Computed values

Nb on Zr's site in monoclinic ZrO2 [P21/c] (charge -1, spin 1, about C1 symmetry, nucleus: Zr with 7 O at 2.05 to 2.29 Å, 3.43 Å from the atom with the most spin) was studied in r²SCAN on HSE06 geometries (remark: hardly checked against measurements for such a metal; the isotropic part lacks core polarization; in a test radical the isotropic part was over 25% off the all-electron value), where its axial hyperfine parameter b of ⁹¹Zr (defined by A∥ = a + 2b) equals 0.14 MHz.